Computed values

With r2SCAN+rVV10, we obtain for the reaction SiH2CH3* → SiH2* + CH3* (decomposition of an adsorbed fragment; the group's CH3 moves to a surface Si atom that is two bonds from its site, and its Si atom bonds to a surface Ge atom that is two bonds from its site) at the two atoms of one dimer (Si-SiH2CH3 and Si-H) on otherwise clean pseudomorphic Si0.5Ge0.5(001)-2×1 on Si (−2.0% in-plane strain) (A = 2.36 nm² per surface cell) (remark: one random arrangement of the alloy; the reference surface relaxed to a lower form) a ZPE correction to E_a of -0.04 eV. With r2SCAN on HSE06 geometries, we obtain for a hafnium-for-yttrium substitution paired with a hafnium-for-yttrium substitution in cubic Y2O3 (space group Ia-3) (charge -1, spin 1/2, on the Y site with 6 O at a mean 2.28 Å and the Y site with 6 O at a mean 2.28 Å, about C1 symmetry, nucleus: Hf with 6 O at 2.01 to 2.20 Å, part of the defect, 3.45 Å from the atom with the most spin) (remark: hardly checked against measurements for such a metal; the isotropic part lacks core polarization) an isotropic hyperfine coupling constant of ¹⁷⁷Hf of 2.97 MHz and a ¹⁷⁷Hf anisotropic hyperfine parameter b (A∥ = a + 2b) of 0.14 MHz. Calculations on a Ga atom (bonded to 4 O; 2.86 Å from the defect) at an O vacancy holding one H (charge -1; as H on metal; the missing O was bonded to 2 In and 2 Ga; nearest metals In at 1.6 Å, In at 2.1 Å, Ga at 2.2 Å, Ga at 2.3 Å and Zn at 3.4 Å) in amorphous In-Ga-Zn oxide (In:Ga:Zn = 2:3:1) with r2SCAN (remark: not checked against measurements; a learned potential made the glass; metals trap two of the electrons, and in HSE06 such forms are almost never as stable as charge +1; without the cell's charged background, about 0.2 eV higher per unit of positive charge; with the core hole its sign may differ) yield a Ga 1s binding energy shift in the initial-state approximation, relative to the Ga mean in the pristine film of -0.07 eV and a change in the atom's initial-state Ga 1s binding energy on introducing the defect of -0.01 eV. Calculations on the gas-phase ligand exchange Ir(acac)(cod) + AlI3 → Ir(cod)I + Al(acac)I2 (acac: acetylacetonate, cod: 1,5-cyclooctadiene) with transition-state theory with Eckart tunneling on ωB97M-V//ωB97X-D3(BJ) (remark: not checked against measurements; overstated, as the saddle lies below the reactants; the pair may be trapped as a complex) yield a log₁₀[k_∞(100 °C)/(cm³ molec⁻¹ s⁻¹)] of -9.8, a log₁₀[k_∞(200 °C)/(cm³ molec⁻¹ s⁻¹)] of -9.8, a log₁₀[k_∞(300 °C)/(cm³ molec⁻¹ s⁻¹)] of -10.5 and a log₁₀[k_∞(400 °C)/(cm³ molec⁻¹ s⁻¹)] of -11.4. With PBEsol on HSE06 geometries, we obtain for a titanium-for-silicon substitution paired with a magnesium-for-silicon substitution in 4H-SiC (4H polytype, charge 0, spin 1, on the quasi-cubic site of Si and the quasi-cubic site of Si, about C1 symmetry, nucleus: Si with 4 C at 1.84 to 1.88 Å, 3.78 Å from the atom with the most spin) (remark: the ground state is unsure) an integrated spin magnetization in the atom's Voronoi volume of 0.005 electrons. Calculations on interstitial H near the interface of Si3N4 on the polar faces of Al0.25Ga0.75N (2.0 Å into the amorphous Si3N4 from interface 2, the N face, (000-1), of Al0.25Ga0.75N against Si3N4, bonded to 1 N at charge +1, bonded to 1 N at charge -1) with TASK (remark: one site in one model; a metastable level in HSE06; the defect moves or rebonds away from this site; the H stays a proton, with its electrons on the stack's own atoms; the same calculation in HSE06 missed its lab check) yield an E(+1/0) − E_V, with E_V of Al0.25Ga0.75N of 3.45 eV. Calculations on a C atom (in C4H10AlO; bonded to 3 H and Al) of the adsorbed product of the step O-H* + AlMe2(OiPr) → O-AlMe(OiPr)* + CH4 on hydroxylated (010) surface of β-Ga2O3 with OH densities of 5.8 nm⁻² (terminal) and 5.8 nm⁻² (bridging) (adsorbed at a surface density of 0.73 × 10¹⁴ per cm²) with r2SCAN+rVV10 (remark: the product may have lower forms) yield a d_min(C–H) of 1.09 angstrom, a longest C–H bond length of 1.10 angstrom, a C-Al bond distance of 1.99 angstrom and a height along the surface normal, measured from the adsorbate-free slab's topmost heavy atom of 1.7 angstrom. Calculations on a bismuth-for-arsenic substitution in ZB InAs (zero net charge) with r2SCAN + T-matrix and Boltzmann transport (remark: this method missed its lab check; the host's gap nearly or wholly closes in this functional) yield a critical defect concentration for a 10% drop in κ_L at 300 K of 5.1e+18 cm⁻³ and a critical defect concentration for a 50% drop in κ_L at 300 K of 1.5e+20 cm⁻³. Calculations on the pristine monoclinic HfO2(-111) slab after swapping 6.9 O atoms per nm² for 2 Br atoms each (surface area of 1.31 nm² per cell) with r2SCAN+rVV10 (remark: a rebuilt layer, which a real surface needn't reach) yield a total number of ruptured back bonds in the cell of 3. With r2SCAN+rVV10, we obtain for an isolated Co adatom on Cu(110) under 1.5% biaxial tensile strain (remark: the adatom is metastable, as it's lower once it enters or rearranges the surface) a shortest adatom–Cu bond length at the global-minimum site of 2.32 angstrom, an elevation above the unadsorbed surface's outermost atom at the energetically lowest site of 1.10 angstrom, a Bader charge at the most stable site of 0.16 e and a magnitude of the adatom's Hirshfeld magnetic moment (spin only) at the lowest-energy site of 2.05 Bohr magnetons. With r2SCAN ΔSCF on r2SCAN+rVV10 geometries, we obtain for an O atom (in Cl2OW; bonded to W) of reacted WOCl4 (split into Cl2OW (on Al and O) and 2 × Cl (on Al)) on clean (0001) face of Al2O3 in the alpha phase (adsorbed at a surface density of 0.73 × 10¹⁴ per cm²) (remark: its lab check passed, but had no case like this; other products may be lower) an O 1s CLS in the initial-state approximation, relative to the substrate peak of 2.29 eV. With r2SCAN+rVV10, we obtain for a C atom (in C3H9Si; bonded to 3 H and Si; one of 3 alike) of the adsorbed product of the step SiMe3(NMe2) → SiMe3* + NMe2* on pristine gold (111) substrate (adsorbed at a surface density of 0.86 × 10¹⁴ per cm²) (remark: the real surface's full reconstruction is left out; the product may have lower forms) a d_min(C–H) of 1.09 angstrom, a longest C–H bond length of 1.10 angstrom, a C-Si bond distance of 1.87 angstrom and a height along the surface normal, measured from the adsorbate-free slab's topmost heavy atom of 3.3 angstrom. Calculations on a titanium-for-boron substitution in BN (space group F-43m) (charge -1, spin 1, about Td symmetry, nucleus: N with 4 B at 1.56 to 1.59 Å, 3.0 Å from the atom with the most spin, mean of 12 alike) with HSE06 (remark: the sign means little, as η is near 1) yield an e²Qq/h (¹⁴N) of 0.22 MHz and an EFG asymmetry parameter η of 0.95. Calculations on an oxygen vacancy paired with a titanium-for-magnesium substitution in MgO (space group Fm-3m) (minimum-energy configuration at every charge state) with HSE06 (remark: the supercell may bias an open shell's anisotropy; not checked against measurements) yield a (+1/0) charge transition level above the VBM at -1.5% hydrostatic volume change of 4.627 eV, a (+1/0) charge transition level above the VBM at +1.5% hydrostatic volume change of 4.593 eV, an E_v-referenced +1/0 charge-state transition energy at -2% biaxial strain in the (001) plane, most favourable orientation of 4.603 eV, an E_v-referenced +1/0 charge-state transition energy at +2% biaxial strain in the (001) plane, most favourable orientation of 4.577 eV, an ε(+1/0) − E_VBM for the lowest-energy orientation under [110] uniaxial stress at -1% strain of 4.588 eV and an ε(+1/0) − E_VBM for the lowest-energy orientation under [110] uniaxial stress at +1% strain of 4.563 eV. Calculations on the reaction Cu(P(CH3)3)(Cp)* → Cu(P(CH3)3)* + (Cp)* on Al-terminated θ-CuAl2(001) precovered with 15.9 Al per nm² (in-plane cell area 1.83 nm²) with harmonic transition-state theory on optB88-vdW//rev-vdW-DF2 (remark: the same calculation in rev-vdW-DF2 missed its lab check on clean surfaces' barriers; the saddle has no imaginary mode on a rigid slab; the saddle is mainly another motion than the bond's breaking; may be too fast, as any rise to the separated fragments isn't counted) yield a log10 of the reactive sticking coefficient at 300 °C of 0.0. With HISS, we obtain for Cl on O's site in amorphous In-Ga oxide (In:Ga = 1:2) (at an O site originally bonded to Ga at 1.88 Å, Ga at 1.94 Å, Ga at 2.03 Å, Ga at 2.07 Å) (remark: a learned potential made the glass; not checked against measurements; one site in one model; one of its charges may have a lower form; includes a lasting rearrangement of the glass) a (+/-) level's depth below the conduction band minimum of -0.40 eV. With r2SCAN, we obtain for O at the coincidence interface of Rh(111) with β-Si3N4(0001) (substituting for Rh 0.3 Å from the interface plane, one solute atom per 1.56 nm², matched at 25:3 surface cells, rotated by 30°, Si3N4 strained by 2% and 2%) (remark: not checked against measurements; an idealized interface, with no sites tried inside the Si3N4; the solute relaxes over 1 Å off that site) a solute binding energy relative to an interstitial site in bulk Rh, negative if bound of -2.30 eV. Calculations on the band of the Hf-N stretch of N bonded to two C and Hf (mixed with the N-C stretch of CH3 bonded to N; one mode per cell) at the reacting site before the step (O)2Hf(NEtMe)2* + H2O → (O)2Hf(NEtMe)(OH)* + HNEtMe (earlier: Hf(NEtMe)4 binds at O-H and loses NEtMe as HNEtMe, then the grafted group loses NEtMe as HNEtMe to another O-H) on amorphous SiO2 with 4.1 OH per nm² (1.5 nm² cell) with rev-vdW-DF2 (remark: not checked against measurements; one small patch, and a learned potential made the glass) yield an integrated IR absorption intensity per cell, polarised along the surface normal of 11 km/mol. With RPBE//rev-vdW-DF2, we obtain for BH3 adsorbed on Ru(0001) precovered with 23.6 B per nm² (1.02 nm² cell) (remark: the same calculation in rev-vdW-DF2 missed its lab check on clean surfaces; the surface itself rearranges; the layer rearranges into a lower form than its reference; the search may have missed a lower arrangement of the layer) an adsorption energy E_ads (negative = bound) of -1.47 eV and a change in E_ads with respect to the pristine surface (positive = less strongly bound) of 0.90 eV. With rev-vdW-DF2, we obtain for CH4 surface species on a Ni2Al3(10-11) slab with aluminum termination (remark: this method missed its lab check) an adsorption energy E_ads (negative = bound) of -0.13 eV. With r2SCAN, we obtain for Rh on Ge's site in α-quartz GeO2 (space group P3121) (remark: the spin is unsure) a number of singly occupied orbitals in the +2 charge state of 1, a number of singly occupied orbitals in the +1 charge state of 0.0, a number of singly occupied orbitals in the 0 charge state of 1, a number of singly occupied orbitals in the -3 charge state of 0.0, a μ_Rh in the PAW sphere at defect charge state q = +2 of 0.42 Bohr magnetons and a μ_Rh in the PAW sphere at defect charge state q = 0 of 0.62 Bohr magnetons. Calculations on a Zr atom (in Cl3Zr; bonded to 3 Cl, and to 3 O of the surface) of reacted ZrCl4 (split into Cl3Zr (on O) and Cl (with no bond to the surface)) on Si(111) slab with every first-layer Si terminated by a single OH (adsorbed at a surface density of 0.87 × 10¹⁴ per cm²) with r2SCAN on r2SCAN+rVV10 geometries (remark: an idealized termination; other products may be lower; less sure, as electrons probably drifted into a level that the hole pulls down) yield a final-state Bader charge of Zr, including the core-hole charge of 2.41 e and a ΔN_Bader of the adsorbate (core-hole state minus ground state, overestimates charge transfer) of 0.42. Calculations on the gas-phase reaction Hf(MeCp)2(CH3)2 + SiH3OSiOSiH3 → Hf(Si(CH3)(OSiH3)2)(MeCp)2(CH3) (second reactant: a molecular model of a twofold Si, which is a silylene; surface modeled: silica) with ωB97M-V//ωB97X-D3(BJ) (remark: not checked against measurements) yield a reaction enthalpy ΔH_r (298 K) of -160.8 kJ mol⁻¹, a Gibbs free energy change for the reaction at 100 °C and 1 bar of -89.1 kJ mol⁻¹, a Gibbs free energy change for the reaction at 200 °C and 1 bar of -68.7 kJ mol⁻¹, a Gibbs free energy change for the reaction at 300 °C and 1 bar of -48.2 kJ mol⁻¹ and a Gibbs free energy change for the reaction at 400 °C and 1 bar of -27.6 kJ mol⁻¹. With r2SCAN ΔSCF on r2SCAN+rVV10 geometries, we obtain for a C atom (in C2H5; bonded to 2 H and C, and to Ge of the surface) of reacted ZnEt2 (split into C2H6OZn (with OH from the slab, on O) and C2H5 (on Ge)) on OH/H-terminated Ge(100)-(2×1) (one of each per dimer, all OH on the same side of the dimer row) (adsorbed at a surface density of 0.78 × 10¹⁴ per cm²) (remark: its lab check passed, but had no case like this; other products may be lower) a binding energy E_b of the carbon 1s level with respect to the vacuum level of the surface without adsorbates (calibrated to one measured line) of 288.69 eV. Calculations on a Zn atom (neighbours O at 1.83, 2.02, 2.07 and 2.07 Å; nearest metal Zn at 2.60 Å; 2.44 Å from the defect) at interstitial H (charge +1; as a hydroxyl; nearest metals Zn at 2.4 Å, Zn at 2.4 Å, Zn at 2.5 Å, Zn at 2.7 Å and In at 2.7 Å) in amorphous multicomponent oxide with In, Ga and Zn cations in a mole ratio of 1:1:4 with HSE06 ΔSCF on r2SCAN geometries (remark: not checked against measurements; a learned potential made the glass; without the cell's charged background, about 0.2 eV higher per unit of positive charge) yield a ΔBE(Zn 2p) relative to the Zn mean in the defect-free film of 0.57 eV. Calculations on the band of the antisymmetric Mo-C stretch of C bonded to three Mo, O and W (the 3rd highest in wavenumber of 3 such; one mode per cell) at the reacting site after the step W(CO)6 → W(CO)5* + CO* on pristine Mo(110) slab (in-plane cell area of 1.1 nm²) with rev-vdW-DF2 (remark: not checked against measurements; the product may have lower forms) yield an integrated IR absorption intensity per cell, polarised along the surface normal of 0.1 km/mol. With ωB97M-V//r2SCAN+rVV10, we obtain for the reaction Zr* + 4 F* + 2 SiBr4(g) → Zr vacancy + ZrF2Br2(g) + 2 SiFBr3(g) at a top Zr atom (originally bonded to 6 F; already out on the surface, 6.4 Å from its lattice site) on m-ZrO2(-111) fluorinated to 18.0 F per nm² (with surface reconstruction, 1.33 nm² surface cell) (remark: r2SCAN+rVV10 missed its lab check on which materials etch; the surface has many rebuilt forms, and lower ones may exist; the surface is metastable, as it has a lower form) a net reaction energy per atom removed of 1.89 eV. With LAK on r2SCAN geometries, we obtain for an In atom (with a share of the trapped electrons; neighbours O at 2.08, 2.09 and 2.17 Å; nearest metal In at 3.04 Å; 1.5 Å from the defect) at an O vacancy (charge 0; the missing O was bonded to 2 In and 2 Zn; nearest metals In at 1.5 Å, In at 2.0 Å, Zn at 2.5 Å, Zn at 2.9 Å and Zn at 3.0 Å) in In-Zn-O in the amorphous phase (In:Zn at. ratio 1:3) (remark: such values missed their lab check, which had only other elements; a learned potential made the glass; includes a lasting rearrangement of the glass) a nuclear quadrupole interaction constant C_Q(¹¹⁵In) of 239 MHz and an EFG asymmetry parameter η of 0.14. Calculations on gaseous CoCp(CO)(CNMe) (name: carbonyl(cyclopentadienyl)(methyl isocyanide)cobalt) with ωB97M-V//ωB97X-D3(BJ) (remark: the double hybrid and the other functionals disagree) yield a vertical ionization potential of 6.28 eV. Calculations on HCl adsorbed on Si-terminated PtSi(011) (axes b < a < c) carrying 10.1 preadsorbed F per nm² (in-plane cell area 1.58 nm²) with RPBE//rev-vdW-DF2 (remark: the same calculation in rev-vdW-DF2 missed its lab check on clean surfaces; the surface itself rearranges; the layer rearranges into a lower form than its reference; an adsorbed state may be short-lived; the layer has a lower arrangement that the search missed; may include a further rebuilding of the surface) yield an adsorption energy E_ads (negative = bound) of 0.03 eV and a change in E_ads with respect to the pristine surface (positive = less strongly bound) of -0.02 eV. Calculations on the wet-etch step in which HF and H3O⁺ in water jointly break the Si-N bond of the SiBN cluster model Si(OH)3-NHBH2 (3 extra explicit H2O, [preassociated etchant] = 1 M, associative mechanism) with LC-ωPBE-D3(BJ)/SMD//B3LYP-D4 (remark: this method missed its lab check) yield a Gibbs energy change ΔG for forming the prereaction complex from the separated reactants at 25 °C of 20.9 kJ mol⁻¹. Calculations on a cobalt-for-gallium substitution in zincblende GaSb (minimum-energy configuration at every charge state) with HSE06 (remark: not checked against measurements) yield an isotropic elastic dipole in charge state -1 with the Fermi level at the VBM (positive for lattice expansion) of -1.3 eV.